First-principles data

[HISS] SnCoLiNaO4 [P2/m] (remark: doubtful: the cell and its end members may not have kept one structure): enthalpy of mixing ΔH_mix from the P2/m end members Na2CoSnO4 and Li2CoSnO4 = 37.36 meV atom⁻¹